Compound & Space group & Functional & Volume [Å³/atom] \\
\hline
Ag4PtCu4 & I4/mmm, no. 139 & DFT-r2SCAN & 15 \\
LiBaBiICl5 & P1 & SevenNet-l3i5 (machine-learned potential) & 33 \\
Sn2Ni & I4/mcm, no. 140 & MACE-MPA-0 (machine-learned potential) & 19 \\
Pt4Ni5 & I4/mmm, no. 139 & DFT-PBEsol & 13 \\
Cd6S5Se & Cm, no. 8 & Stillinger-Weber (force field) & 25 \\
Fe2LaSi & R3m, no. 160 & PET-OMat-S (machine-learned potential) & 18 \\
Zn3Ta & P-6m2, no. 187 & DFT-r2SCAN & 15 \\
BaRh2F12 & P-1 & r²SCAN+D3(BJ) & 14 \\
SnIr6Ge2B6 & Fmmm, no. 69 & DFT-PBEsol & 12 \\
ordered In0.5Ga0.5Te0.75S0.25 & Fmm2, no. 42 & MS1 & 29 \\
FrICl2 & R-3m, no. 166 & DFT-r2SCAN & 38 \\
BeAs2 & P21/c, no. 14 & DFT-HSE06 & 19 \\